DFT results

[r²SCAN-D4//ωB97X-D3(BJ)] gas-phase dissociative ionization e⁻ + GeCl3(NMe2) → GeCl3⁺ + NMe2 + 2 e⁻ (remark: not checked against measurements): reaction threshold energy from thermochemistry at 0 K = 11.34 eV
[PBE0-D3(BJ)//ωB97X-D3(BJ)] gas-phase reaction e + SbHBr → SbH + Br⁺ + 2e (remark: not checked against measurements): reaction threshold energy from thermochemistry at 0 K = 14.44 eV